Simulation summary

We ran r2SCAN meta-GGA on monoclinic Co₄Th₇Ge₂Si₇ (No. 6) and found that its density is 8.90 g/cm³, its energy above competing phases is 58 meV/atom, its cohesive energy is 5.77 eV/atom and its states at Fermi level is 0.55 per eV per atom.